Relaxed structures from a DFT study of these cases:
- an O vacancy with added F near the interface of amorphous La2O3 on amorphous SiO2
- an O vacancy near the interface of amorphous La2O3 on amorphous SiO2

They can include metastable forms and reference structures, such as a clean host or a free molecule. Learned potentials proposed many of the starting structures, and made any amorphous part.

A periodic cell (FLa36O123Si35, charge -1), relaxed in r2SCAN:
195
Lattice="11 0 0 0 11 0 0 0 26.0342" pbc="T T T"
Si 1.36 3.888 0.052
La 4.893 10.445 0.077
O 5.704 8.091 0.267
O 0.942 8.207 0.34
La 1.32 0.859 0.49
O 7.4 10.806 0.572
O 9.965 0.414 0.813
La 8.725 2.989 0.769
O 2.727 3.337 0.81
O 0.121 3.276 0.897
La 10.32 6.452 0.9
O 3.008 10.454 1.101
La 2.814 7.036 1.391
O 6.078 3.273 1.507
O 8.787 4.958 2.171
O 5.368 10.55 2.424
O 9.478 8.263 2.53
La 7.21 8.97 2.488
O 0.912 6.112 2.563
La 6.447 5.342 2.739
O 8.575 2.02 2.819
O 1.236 0.845 2.924
O 4.09 5.714 2.895
La 2.693 3.805 3.316
La 10.005 10.989 3.288
La 6.305 1.57 3.377
O 2.782 8.297 3.383
La 3.138 10.617 3.497
O 3.958 2.067 3.992
O 6.368 7.463 4.022
La 9.56 3.86 4.236
La 0.122 7.511 4.225
O 7.887 10.21 4.385
O 6.904 4.061 4.481
O 0.934 3.612 4.817
O 0.236 9.77 4.929
O 10.041 1.59 5.036
La 3.995 7.111 4.961
O 3.548 4.85 5.512
O 9.919 5.788 5.581
La 1.2 1.416 5.744
O 6.336 1.493 5.663
O 1.757 7.277 6.018
La 7.427 8.474 6.093
O 2.888 10.664 6.105
La 5.343 3.514 6.215
La 8.38 0.956 6.467
La 1.429 5.032 6.729
O 5.269 8.155 6.845
La 1.202 9.295 7.101
O 1.544 2.68 7.644
O 8.722 3.062 7.567
O 7.296 10.24 7.616
O 10.591 0.239 7.819
La 8.782 5.598 7.8
O 8.988 7.953 7.794
La 4.81 10.422 7.796
O 6.267 4.93 7.963
O 5.077 1.975 8.266
O 10.886 5.065 8.537
O 2.871 9.149 8.571
O 2.891 5.229 8.696
La 10.592 2.586 9.07
La 4.615 6.882 9.057
La 9.227 9.845 9.239
La 3.201 2.888 9.316
La 7.01 3.006 9.278
O 5.178 9.287 9.888
O 8.792 1.366 10.07
O 8.477 4.703 10.106
La 1.075 5.82 10.432
O 0.112 8.832 10.493
O 1.161 3.495 10.651
O 2.649 1.037 10.782
O 2.965 7.047 10.848
La 2.528 9.591 10.819
O 5.959 6.674 11.114
O 4.114 3.818 11.456
O 8.425 9.863 11.488
O 6.593 2.7 11.603
La 6.238 8.944 11.815
La 7.89 5.391 12.133
La 8.44 1.198 12.293
Si 5.336 3.316 12.416
La 2.09 2.437 12.508
O 10.665 6.28 12.591
F 3.939 8.749 12.594
La 10.214 8.791 12.689
La 4.136 6.263 12.758
O 10.967 1.573 12.941
O 1.399 9.728 13.052
O 5.845 4.611 13.227
O 1.892 4.995 13.158
O 8.792 3.453 13.288
O 4.65 2.174 13.369
O 8.223 7.572 13.419
Si 5.011 0.519 13.52
Si 0.56 5.652 13.793
O 5.745 7.554 14.013
O 3.457 0.157 14.098
O 9.593 10.751 14.064
Si 10.672 0.893 14.397
Si 2.129 10.27 14.371
Si 9.452 3.572 14.744
O 10.704 4.622 14.723
Si 7.184 7.737 14.664
O 6.093 0.563 14.824
O 0.994 6.91 14.819
O 1.061 0.325 15.081
O 10 2.126 15.284
O 2.518 9.001 15.33
O 7.345 9.229 15.312
O 3.512 6.422 15.416
Si 2.234 7.463 15.697
O 8.29 4.135 15.757
O 7.555 6.681 15.856
Si 6.707 10.568 15.93
O 5.684 4.875 16.212
Si 7.286 5.207 16.432
Si 4.252 5.503 16.585
O 7.857 0.333 16.788
O 5.479 10.177 16.923
O 3.15 4.367 16.968
O 2.074 7.441 17.321
O 0.991 2.935 17.729
O 4.462 6.5 17.849
O 7.61 5.177 18.037
Si 8.329 1.149 18.079
O 9.939 1.347 18.138
O 7.602 2.59 18.198
Si 2.415 3.563 18.16
Si 3.299 7.497 18.397
Si 5.205 9.892 18.471
O 3.428 2.38 18.585
O 3.901 8.963 18.61
Si 10.79 2.575 18.762
Si 8.158 3.938 18.913
O 9.783 3.841 18.951
O 6.542 9.188 19.105
O 4.887 0.273 19.266
O 7.921 0.387 19.439
O 2.01 4.522 19.415
Si 3.792 1.338 19.762
O 2.8 6.965 19.816
Si 7.624 9.943 20.05
O 0.415 2.188 20.218
O 2.467 0.547 20.255
O 9.055 9.201 20.267
O 7.616 4.035 20.432
Si 2.526 5.556 20.539
O 4.401 2.228 20.977
Si 1.135 1.007 21.071
O 3.89 4.897 21.107
O 0.075 10.8 21.149
O 0.336 8.203 21.223
Si 10.274 9.416 21.336
O 6.849 10.165 21.442
O 1.5 5.929 21.75
Si 4.396 3.573 21.869
Si 7.451 3.796 22.01
Si 1.345 7.479 22.267
O 2.871 8.088 22.251
O 5.877 3.858 22.415
O 1.654 1.522 22.515
O 8.008 2.337 22.483
O 8.162 4.984 22.819
O 9.568 9.435 22.779
Si 6.307 10.094 22.925
O 4.755 9.685 23.103
O 3.47 3.353 23.18
Si 3.877 8.363 23.467
O 6.365 0.55 23.627
Si 2.455 2.183 23.765
O 4.917 7.186 23.819
O 0.832 7.768 23.769
O 7.18 9.024 23.763
Si 7.567 1.638 23.891
O 9.007 7.126 23.981
Si 8.766 8.703 23.951
Si 8.331 5.671 24.272
O 8.806 0.822 24.559
O 1.345 2.964 24.672
O 0.975 10.347 24.735
O 3.387 1.333 24.774
O 3.048 8.666 24.84
O 7.02 2.718 24.921
O 6.892 5.964 25.002
Si 1.341 8.832 24.957
O 9.244 4.895 25.299
Si 5.536 6.822 25.305
O 9.194 9.288 25.391
La 4.864 3.483 25.683
O 1.371 5.462 25.9
Si 8.837 10.815 25.884
O 4.558 5.761 26.018

A periodic cell (FLa36O123Si35, charge -1), relaxed in r2SCAN:
195
Lattice="11 0 0 0 11 0 0 0 26.0342" pbc="T T T"
Si 1.357 3.887 0.051
La 4.897 10.457 0.072
O 5.697 8.11 0.259
O 0.964 8.213 0.319
La 1.316 0.857 0.483
O 7.394 10.815 0.584
O 9.964 0.402 0.826
La 8.727 3.002 0.772
O 2.725 3.341 0.812
O 0.12 3.26 0.888
La 10.321 6.48 0.9
O 3.012 10.456 1.108
La 2.814 7.05 1.4
O 6.062 3.3 1.518
O 8.797 4.973 2.178
O 5.369 10.565 2.436
O 9.483 8.29 2.54
La 7.208 8.991 2.514
O 0.908 6.146 2.568
La 6.457 5.364 2.745
O 8.578 2.032 2.824
O 1.237 0.841 2.926
O 4.096 5.728 2.905
La 2.712 3.813 3.323
La 10.012 10.997 3.301
La 6.305 1.592 3.378
O 2.793 8.307 3.399
La 3.144 10.623 3.493
O 3.943 2.051 4.005
O 6.365 7.481 4.048
La 9.57 3.871 4.237
La 0.125 7.531 4.243
O 7.896 10.215 4.408
O 6.911 4.096 4.49
O 0.945 3.624 4.807
La 3.999 7.114 4.98
O 0.262 9.785 4.952
O 10.052 1.604 5.053
O 3.555 4.858 5.53
O 9.938 5.781 5.607
La 1.222 1.418 5.732
O 6.37 1.528 5.653
O 1.758 7.285 6.024
La 7.416 8.478 6.128
La 5.371 3.533 6.239
O 2.9 10.672 6.196
La 8.388 0.952 6.479
La 1.413 5.042 6.728
O 5.278 8.146 6.905
La 1.239 9.299 7.141
O 1.557 2.693 7.623
O 8.707 3.041 7.607
O 7.278 10.253 7.653
O 10.603 0.223 7.839
La 8.769 5.575 7.827
O 8.946 7.935 7.832
La 4.818 10.437 7.875
O 6.269 4.897 8.002
O 5.101 1.962 8.27
O 10.882 5.055 8.557
O 2.919 8.981 8.61
O 2.892 5.262 8.716
La 10.617 2.562 9.064
La 4.571 6.922 9.082
La 3.219 2.897 9.293
La 7.012 2.964 9.339
La 9.223 9.84 9.268
O 8.839 1.359 10.092
O 8.445 4.682 10.135
O 5.107 9.5 10.06
La 1.102 5.803 10.447
O 0.106 8.842 10.508
O 1.191 3.485 10.637
O 2.643 1.012 10.697
O 3.002 7.029 10.918
La 2.554 9.593 10.856
O 6.002 6.828 11.162
O 4.176 3.75 11.434
O 8.408 9.871 11.52
O 6.534 2.438 11.664
La 6.217 9.01 11.941
La 7.959 5.454 12.149
La 8.516 1.212 12.325
Si 5.362 3.24 12.443
La 2.142 2.393 12.481
O 10.672 6.265 12.584
F 3.95 8.78 12.668
La 10.229 8.796 12.703
La 4.189 6.243 12.784
O 0.035 1.56 13
O 5.948 4.585 13.122
O 1.908 4.985 13.144
O 1.385 9.735 13.076
O 8.827 3.476 13.279
O 8.259 7.571 13.433
O 4.587 2.272 13.499
Si 0.581 5.645 13.786
O 3.36 0.229 14.053
O 5.791 7.551 14.065
O 9.583 10.767 14.062
Si 10.68 0.881 14.444
Si 2.098 10.278 14.409
O 6.048 0.275 14.533
Si 9.471 3.581 14.746
O 10.718 4.636 14.735
Si 7.243 7.717 14.697
O 1.014 6.919 14.79
Si 4.55 1.222 14.867
O 0.995 0.244 15.185
O 10.003 2.134 15.291
O 2.548 9 15.331
O 3.526 6.415 15.393
O 7.47 9.19 15.355
Si 2.251 7.46 15.682
O 8.294 4.107 15.76
Si 6.733 10.538 15.823
O 7.619 6.648 15.865
O 5.698 4.882 16.178
Si 7.298 5.184 16.437
O 7.819 0.47 16.606
Si 4.264 5.499 16.571
O 5.572 10.134 16.895
O 3.155 4.382 16.964
O 2.082 7.413 17.304
O 0.996 2.929 17.697
O 4.488 6.508 17.821
Si 8.311 1.161 17.967
O 7.603 5.163 18.043
O 9.922 1.354 18.066
Si 2.408 3.575 18.146
O 7.586 2.588 18.201
Si 3.315 7.496 18.37
Si 5.214 9.886 18.434
O 3.89 8.979 18.535
O 3.42 2.424 18.634
Si 10.787 2.56 18.717
O 9.785 3.826 18.929
Si 8.161 3.925 18.915
O 4.884 0.277 19.205
O 6.488 9.141 19.159
O 7.907 0.302 19.264
O 1.966 4.558 19.373
Si 3.803 1.332 19.751
O 2.845 6.966 19.802
Si 7.614 9.933 20.018
O 0.412 2.159 20.17
O 2.482 0.536 20.251
O 9.041 9.195 20.273
O 7.636 4.029 20.439
Si 2.527 5.554 20.508
Si 1.14 1 21.046
O 4.436 2.181 20.99
O 3.874 4.845 21.059
O 0.08 10.792 21.132
O 0.332 8.198 21.207
Si 10.274 9.414 21.326
O 6.898 10.288 21.421
O 1.519 5.938 21.73
Si 4.4 3.547 21.85
Si 7.45 3.801 22.015
Si 1.355 7.486 22.246
O 2.875 8.106 22.223
O 5.873 3.869 22.402
O 1.642 1.535 22.494
O 8.001 2.342 22.497
O 8.158 4.987 22.829
O 9.593 9.441 22.782
Si 6.321 10.128 22.887
O 4.771 9.7 23.027
O 3.477 3.342 23.168
Si 3.887 8.393 23.43
O 6.361 0.555 23.652
O 7.184 9.035 23.705
Si 2.45 2.182 23.751
O 4.918 7.214 23.805
O 0.851 7.773 23.752
Si 7.559 1.649 23.907
Si 8.765 8.713 23.936
O 9.003 7.135 23.979
Si 8.322 5.684 24.277
O 8.802 0.841 24.58
O 1.351 2.974 24.664
O 0.96 10.356 24.728
O 3.373 1.327 24.766
O 3.063 8.718 24.802
O 7.01 2.732 24.935
Si 1.353 8.845 24.934
O 6.881 5.98 25
O 9.233 4.915 25.313
Si 5.525 6.843 25.294
O 9.169 9.294 25.386
La 4.855 3.505 25.681
O 1.36 5.463 25.915
Si 8.829 10.819 25.894
O 4.539 5.785 26.002

A periodic cell (FLa36O123Si35, charge +1), relaxed in r2SCAN:
195
Lattice="11 0 0 0 11 0 0 0 26.0342" pbc="T T T"
O 4.489 5.813 0.003
La 4.897 10.472 0.045
Si 1.335 3.904 0.093
O 5.696 8.117 0.281
O 0.884 8.215 0.313
La 1.317 0.851 0.458
O 7.382 10.853 0.571
O 9.936 0.479 0.823
La 8.69 3 0.798
O 0.083 3.304 0.932
O 2.707 3.369 0.856
La 10.303 6.457 0.905
O 3.004 10.39 1.075
La 2.777 7.127 1.362
O 5.982 3.319 1.596
O 8.751 5.002 2.199
La 7.242 9.06 2.504
O 5.368 10.63 2.452
O 0.869 6.137 2.607
O 9.533 8.402 2.642
La 6.426 5.393 2.804
O 1.242 0.875 2.886
O 8.515 2.04 2.898
O 4.095 5.869 2.928
La 10.04 0.063 3.28
La 2.737 3.986 3.292
La 6.265 1.641 3.449
O 2.605 8.325 3.396
La 3.13 10.604 3.446
O 6.389 7.554 4.049
La 9.643 3.973 4.211
La 0.219 7.63 4.245
O 3.769 2.2 4.268
O 7.935 10.274 4.437
O 6.809 4.035 4.531
O 1.006 3.773 4.814
O 10.186 1.733 5.013
La 4 7.298 4.997
O 0.377 9.945 5.009
La 1.369 1.605 5.566
O 3.615 5.061 5.603
O 9.915 5.849 5.625
O 6.232 1.419 5.782
O 3.259 10.316 5.902
La 7.488 8.46 6.091
O 1.782 7.442 6.192
La 5.268 3.522 6.256
La 8.438 0.999 6.353
La 1.513 5.138 6.794
O 5.346 8.102 6.926
La 1.404 9.596 7.053
O 1.612 2.723 7.579
O 8.709 3.062 7.57
O 7.436 10.3 7.609
La 4.964 10.571 7.606
O 10.577 0.3 7.772
La 8.841 5.583 7.829
O 8.876 7.898 7.907
O 6.31 4.942 8.04
O 5.092 2.002 8.33
O 10.961 5.078 8.617
O 2.789 10.807 8.687
O 2.924 5.406 8.786
La 10.596 2.601 8.972
La 4.865 6.672 8.962
La 9.339 9.865 9.139
La 7.03 2.955 9.305
La 3.087 2.254 9.402
O 4.99 9.148 9.794
O 8.869 1.343 10.053
O 8.531 4.566 10.159
La 1.328 5.722 10.437
O 0.309 8.903 10.462
O 1.208 3.358 10.674
La 2.623 9.697 10.752
O 6.173 6.585 11.068
O 3.187 7.187 11.11
O 2.78 0.97 11.332
O 8.497 9.777 11.387
O 4.128 3.705 11.486
La 6.381 8.785 11.538
O 6.474 2.284 11.623
La 8.093 5.359 12.149
La 8.549 1.121 12.233
Si 5.366 3.168 12.388
F 5.082 10.774 12.515
O 10.643 6.254 12.62
La 10.318 8.757 12.608
La 1.98 2.55 12.674
La 4.263 6.103 12.762
O 10.981 1.396 12.989
O 6.006 4.46 13.11
O 1.93 5.054 13.09
O 1.618 9.599 13.083
O 8.842 3.331 13.242
O 8.184 7.641 13.324
O 4.622 2.174 13.528
Si 0.576 5.614 13.785
O 5.67 7.827 13.795
Si 4.824 0.622 13.881
O 9.564 10.6 14.062
Si 10.629 0.74 14.442
O 3.459 0.069 14.472
Si 7.114 7.78 14.54
Si 2.105 10.135 14.504
O 10.805 4.435 14.616
O 6.204 0.39 14.675
Si 9.484 3.459 14.707
O 0.982 6.794 14.88
O 0.98 0.132 15.161
O 9.973 2.007 15.286
O 3.554 6.313 15.391
O 2.526 8.858 15.415
O 7.352 9.133 15.42
O 7.353 6.56 15.596
O 8.336 4.111 15.673
Si 2.248 7.309 15.743
Si 6.769 10.519 15.958
O 5.669 4.699 16.156
Si 7.257 5.129 16.329
Si 4.262 5.365 16.577
O 7.884 0.369 16.751
O 3.132 4.256 16.926
O 5.476 10.302 16.901
O 2.107 7.241 17.355
O 0.977 2.883 17.745
O 4.511 6.36 17.83
O 7.619 5.186 17.923
Si 8.304 1.169 18.091
O 9.909 1.342 18.192
O 7.588 2.619 18.172
Si 2.389 3.535 18.177
Si 3.37 7.389 18.385
O 3.937 8.88 18.442
Si 5.184 9.886 18.434
O 3.408 2.385 18.666
Si 10.768 2.581 18.791
O 9.775 3.865 18.91
Si 8.152 3.979 18.873
O 6.534 9.187 19.04
O 4.793 0.207 19.28
O 1.972 4.585 19.346
O 7.819 0.402 19.418
Si 3.743 1.3 19.816
O 2.934 6.948 19.848
Si 7.584 9.941 20.03
O 9.035 9.247 20.244
O 2.397 0.539 20.29
O 0.387 2.232 20.256
O 7.625 4.104 20.399
Si 2.516 5.546 20.526
O 4.391 2.141 21.045
Si 1.085 1.037 21.116
O 3.823 4.795 21.092
O 0.339 8.262 21.189
O 10.998 10.857 21.21
Si 10.242 9.441 21.335
O 6.784 10.103 21.416
O 1.479 5.965 21.707
Si 4.389 3.522 21.885
Si 7.449 3.857 21.984
Si 1.333 7.514 22.233
O 2.861 8.118 22.246
O 5.872 3.875 22.371
O 1.634 1.56 22.547
O 8.018 2.412 22.489
O 8.124 5.05 22.823
O 9.525 9.386 22.772
Si 6.283 10.115 22.918
O 3.502 3.339 23.232
O 4.73 9.723 23.152
Si 3.856 8.383 23.472
O 6.37 0.593 23.567
O 0.799 7.777 23.735
Si 2.447 2.198 23.799
O 4.907 7.215 23.829
O 7.151 9.07 23.793
Si 7.553 1.688 23.878
Si 8.731 8.72 23.983
O 8.949 7.144 24.108
Si 8.276 5.674 24.308
O 8.791 0.877 24.559
O 1.345 2.988 24.713
O 0.946 10.355 24.72
O 3.357 1.331 24.82
O 3.006 8.655 24.84
O 6.979 2.728 24.945
Si 1.3 8.834 24.927
O 6.824 5.923 25.035
O 9.191 4.879 25.327
Si 5.501 6.845 25.323
O 9.184 9.345 25.401
La 4.844 3.541 25.7
Si 8.819 10.869 25.878
O 1.339 5.484 25.951

A periodic cell (FLa36O123Si35, charge +2, net moment 1 μB), relaxed in r2SCAN:
195
Lattice="11 0 0 0 11 0 0 0 26.0342" pbc="T T T"
O 4.525 5.81 0.017
La 4.908 10.444 0.024
Si 1.348 3.896 0.166
O 5.782 8.1 0.28
O 0.933 8.198 0.361
La 1.367 0.834 0.493
O 7.426 10.895 0.626
La 8.735 2.998 0.699
O 10 0.452 0.809
O 2.736 3.394 0.918
La 10.286 6.486 0.855
O 0.108 3.308 1.036
O 3.043 10.413 1.097
La 2.765 6.978 1.391
O 5.973 3.257 1.61
O 8.735 5.046 2.107
La 7.248 8.976 2.417
O 5.408 10.541 2.418
O 0.757 6.015 2.645
O 9.546 8.43 2.67
O 8.665 2.081 2.791
La 6.5 5.285 2.876
O 1.356 0.862 3.006
O 4.112 5.758 2.955
La 10.068 0.019 3.271
La 6.452 1.521 3.32
La 2.945 3.788 3.366
O 2.604 8.242 3.406
La 3.21 10.533 3.475
La 9.987 3.959 3.935
O 6.415 7.511 4.043
La 0.223 7.581 4.256
O 7.903 10.429 4.3
O 4.133 2.051 4.359
O 6.879 3.848 4.558
O 1.202 3.594 4.81
O 10.153 1.748 4.997
La 4.018 7.223 4.995
O 0.262 9.878 5.1
O 3.691 4.96 5.604
O 10.114 5.681 5.565
O 5.903 1.171 5.68
La 1.252 1.436 5.745
O 3.102 10.325 5.926
La 7.441 8.607 6.034
O 1.832 7.375 6.205
La 8.419 1.14 6.332
La 5.353 3.527 6.292
La 1.525 5.052 6.777
O 5.312 8.167 6.886
La 1.343 9.46 7.102
O 7.413 10.421 7.548
O 8.59 3.083 7.601
La 4.864 10.58 7.613
O 10.445 0.435 7.673
O 1.536 2.715 7.654
La 8.855 5.605 7.72
O 8.901 7.961 7.721
O 6.314 5.013 8.022
O 5.108 2.041 8.308
O 10.942 5.116 8.575
O 2.699 10.812 8.664
O 2.936 5.325 8.793
La 10.53 2.681 9.046
La 4.836 6.697 8.966
La 9.285 9.936 9.087
La 3.082 2.353 9.418
La 6.993 3.038 9.377
O 4.954 9.179 9.773
O 8.825 1.379 10.075
O 8.559 4.62 10.136
La 1.318 5.752 10.425
O 0.276 8.974 10.372
O 1.181 3.401 10.681
La 2.591 9.751 10.742
O 6.152 6.609 11.04
O 3.165 7.201 11.064
O 2.766 1.028 11.308
O 8.459 9.785 11.325
O 4.114 3.735 11.498
La 6.346 8.809 11.538
O 6.447 2.309 11.657
La 8.088 5.397 12.148
La 8.501 1.129 12.255
Si 5.342 3.2 12.419
F 5.081 10.824 12.511
O 10.628 6.292 12.609
La 10.287 8.786 12.558
La 1.952 2.576 12.69
La 4.235 6.131 12.763
O 10.962 1.4 12.961
O 5.988 4.503 13.113
O 1.912 5.088 13.064
O 1.585 9.608 13.057
O 8.821 3.353 13.212
O 8.158 7.677 13.301
O 4.591 2.208 13.552
Si 0.559 5.639 13.773
O 5.65 7.84 13.779
Si 4.801 0.65 13.89
O 9.543 10.603 14.025
O 3.428 0.079 14.441
Si 10.608 0.744 14.416
Si 7.094 7.8 14.531
Si 2.079 10.138 14.483
O 10.796 4.436 14.574
O 6.174 0.414 14.691
Si 9.465 3.473 14.681
O 0.963 6.796 14.885
O 0.953 0.134 15.139
O 9.943 2.012 15.25
O 3.536 6.318 15.391
O 2.51 8.861 15.385
O 7.32 9.152 15.408
O 8.325 4.13 15.646
O 7.346 6.573 15.573
Si 2.232 7.317 15.744
Si 6.749 10.536 15.969
O 5.658 4.719 16.151
Si 7.247 5.144 16.317
Si 4.251 5.378 16.584
O 7.885 0.373 16.744
O 3.128 4.265 16.941
O 5.468 10.323 16.925
O 2.098 7.268 17.355
O 0.969 2.902 17.759
O 4.498 6.379 17.831
O 7.614 5.192 17.91
Si 8.305 1.176 18.084
O 9.909 1.356 18.187
O 7.583 2.623 18.153
Si 2.386 3.543 18.192
Si 3.358 7.406 18.392
O 3.929 8.896 18.46
Si 5.178 9.9 18.459
O 3.4 2.386 18.679
Si 10.759 2.594 18.802
O 9.758 3.872 18.926
Si 8.136 3.982 18.864
O 6.529 9.197 19.059
O 4.788 0.217 19.314
O 7.827 0.408 19.413
O 1.975 4.586 19.369
Si 3.735 1.312 19.839
O 2.914 6.96 19.854
Si 7.588 9.953 20.037
O 2.391 0.557 20.328
O 0.375 2.245 20.27
O 9.036 9.258 20.274
O 7.582 4.093 20.386
Si 2.509 5.56 20.541
Si 1.074 1.06 21.14
O 4.373 2.163 21.069
O 3.82 4.824 21.124
O 0.342 8.278 21.234
O 10.993 10.876 21.237
Si 10.244 9.458 21.36
O 6.79 10.132 21.426
O 1.47 5.971 21.725
Si 4.374 3.543 21.908
Si 7.431 3.848 21.971
Si 1.334 7.514 22.265
O 2.869 8.101 22.277
O 5.862 3.876 22.402
O 8.004 2.4 22.478
O 1.608 1.589 22.582
O 8.132 5.042 22.795
O 9.536 9.41 22.805
Si 6.285 10.112 22.921
O 4.735 9.713 23.169
O 3.483 3.362 23.262
Si 3.877 8.361 23.489
O 6.369 0.581 23.599
Si 2.436 2.212 23.827
O 4.939 7.202 23.841
O 0.82 7.77 23.78
O 7.152 9.065 23.795
Si 7.553 1.681 23.87
Si 8.729 8.721 23.99
O 8.955 7.144 24.104
Si 8.299 5.661 24.276
O 8.796 0.887 24.577
O 3.364 1.347 24.84
O 1.345 2.972 24.792
O 0.99 10.34 24.774
O 6.987 2.734 24.932
O 3.047 8.632 24.875
O 6.854 5.884 25.031
Si 1.344 8.817 24.97
O 9.25 4.873 25.271
Si 5.547 6.829 25.328
O 9.163 9.33 25.427
La 4.864 3.537 25.683
Si 8.846 10.871 25.892
O 1.336 5.471 25.982

A periodic cell (FLa36O123Si35, charge +3), relaxed in r2SCAN:
195
Lattice="11 0 0 0 11 0 0 0 26.0342" pbc="T T T"
La 4.894 10.475 0.001
Si 1.443 3.85 0.068
O 4.671 5.777 0.153
O 5.769 8.125 0.296
O 0.925 8.125 0.363
La 1.357 0.817 0.468
O 7.418 10.883 0.59
La 8.724 2.96 0.705
O 9.977 0.471 0.82
La 10.458 6.23 0.751
O 2.773 3.268 0.858
O 0.133 3.432 0.929
O 3.033 10.412 1.125
La 2.872 7.092 1.38
O 6.114 3.265 1.516
O 8.797 5.019 2.131
La 7.224 9.018 2.407
O 5.402 10.589 2.44
O 0.98 6.054 2.574
La 6.453 5.333 2.697
O 8.63 2.071 2.832
O 9.527 8.581 2.779
O 1.305 0.904 2.994
O 4.108 5.745 2.973
La 10.039 0.035 3.273
La 6.367 1.58 3.342
La 2.704 3.867 3.298
O 2.739 8.319 3.418
La 3.193 10.633 3.483
O 6.418 7.513 3.996
O 4.022 2.177 4.121
La 0.226 7.573 4.142
La 9.621 3.947 4.153
O 7.876 10.395 4.387
O 6.941 4.008 4.492
O 0.977 3.675 4.843
La 4.055 7.155 4.956
O 0.329 9.87 5.008
O 10.065 1.686 5.052
O 3.582 4.925 5.629
O 9.997 5.825 5.606
O 6.181 1.338 5.734
La 1.232 1.497 5.748
O 1.798 7.356 6.043
La 7.497 8.549 6.002
O 2.973 10.726 6.12
La 5.349 3.543 6.188
La 8.383 1.057 6.412
La 1.41 5.126 6.736
O 5.363 8.221 6.832
La 1.303 9.364 7.064
O 8.646 3.121 7.579
O 7.388 10.348 7.623
La 4.909 10.576 7.64
O 1.532 2.785 7.683
O 10.611 0.303 7.765
La 8.78 5.649 7.788
O 8.959 7.992 7.783
O 6.203 4.991 8.035
O 5.043 2.031 8.279
O 10.89 5.216 8.588
O 2.982 9.242 8.58
O 2.881 5.407 8.86
La 4.721 6.899 8.987
La 10.558 2.733 9.083
La 9.305 9.902 9.166
La 3.181 2.95 9.345
La 6.988 3.011 9.313
O 5.103 9.342 9.849
O 8.85 1.383 10.054
O 8.514 4.618 10.12
La 1.174 5.985 10.445
O 0.262 8.856 10.528
O 1.131 3.625 10.675
O 2.599 1.141 10.833
La 2.526 9.729 10.833
O 6.111 6.698 11.043
O 3.154 7.31 11.139
O 8.483 9.813 11.415
O 4.136 3.798 11.525
O 6.468 2.358 11.637
La 6.371 8.848 11.664
La 8.063 5.404 12.145
La 8.535 1.181 12.259
Si 5.369 3.228 12.427
La 1.955 2.582 12.523
F 4.895 10.806 12.539
O 10.622 6.303 12.623
La 10.258 8.799 12.706
La 4.208 6.145 12.801
O 0.016 1.44 13.019
O 6.001 4.526 13.136
O 1.904 5.086 13.094
O 1.579 9.704 13.117
O 8.857 3.395 13.213
O 8.132 7.651 13.335
O 4.581 2.211 13.506
Si 0.558 5.657 13.797
O 5.635 7.835 13.834
Si 4.757 0.669 13.926
O 9.518 10.689 14.046
O 3.367 0.19 14.522
Si 10.607 0.799 14.472
O 10.765 4.51 14.64
Si 7.08 7.788 14.582
Si 2.055 10.194 14.568
O 6.152 0.394 14.666
Si 9.459 3.522 14.707
O 0.967 6.864 14.861
O 0.894 0.128 15.239
O 9.937 2.068 15.282
O 3.521 6.342 15.399
O 2.526 8.898 15.416
O 7.348 9.169 15.393
O 8.277 4.14 15.639
O 7.331 6.59 15.641
Si 2.229 7.35 15.759
Si 6.737 10.532 15.963
O 5.631 4.726 16.153
Si 7.217 5.143 16.346
Si 4.224 5.384 16.59
O 7.849 0.381 16.749
O 3.096 4.274 16.924
O 5.443 10.275 16.887
O 2.081 7.282 17.365
O 0.962 2.883 17.75
O 4.476 6.374 17.843
O 7.597 5.171 17.93
Si 8.294 1.156 18.101
O 9.899 1.336 18.176
O 7.569 2.601 18.177
Si 2.378 3.527 18.178
Si 3.34 7.401 18.411
Si 5.181 9.877 18.437
O 3.922 8.886 18.483
O 3.414 2.378 18.636
Si 10.755 2.569 18.794
O 9.753 3.847 18.926
Si 8.132 3.961 18.874
O 6.542 9.175 19.012
O 4.82 0.214 19.268
O 7.841 0.369 19.428
O 1.98 4.556 19.373
Si 3.754 1.299 19.79
O 2.895 6.94 19.866
Si 7.593 9.902 20.023
O 2.411 0.531 20.261
O 0.38 2.209 20.256
O 9.038 9.203 20.268
O 7.579 4.084 20.39
Si 2.513 5.528 20.545
O 4.39 2.143 21.026
Si 1.094 1.007 21.088
O 3.832 4.802 21.124
O 0.356 8.229 21.233
O 0.016 10.821 21.183
Si 10.259 9.412 21.339
O 6.77 10.037 21.405
O 1.484 5.928 21.743
Si 4.391 3.509 21.883
Si 7.438 3.836 21.971
Si 1.347 7.473 22.268
O 2.884 8.063 22.303
O 5.87 3.843 22.407
O 1.647 1.498 22.538
O 8.028 2.392 22.469
O 8.119 5.053 22.778
O 9.568 9.388 22.796
Si 6.32 10.031 22.918
O 3.512 3.289 23.241
O 4.772 9.647 23.227
Si 3.881 8.313 23.525
O 6.43 0.509 23.574
Si 7.581 1.646 23.845
Si 2.475 2.121 23.777
O 0.826 7.732 23.783
O 7.193 8.969 23.772
O 4.907 7.127 23.906
Si 8.781 8.685 23.987
O 9.052 7.11 24.125
Si 8.334 5.652 24.255
O 8.834 0.883 24.569
O 1.38 2.889 24.733
O 3.39 1.25 24.798
O 0.968 10.295 24.804
O 6.988 2.684 24.909
O 3.039 8.612 24.903
Si 1.331 8.771 24.978
O 6.923 5.927 25.051
O 9.258 4.788 25.217
Si 5.595 6.824 25.368
O 9.182 9.327 25.419
La 4.898 3.517 25.635
O 1.542 5.424 25.872
Si 8.85 10.861 25.877
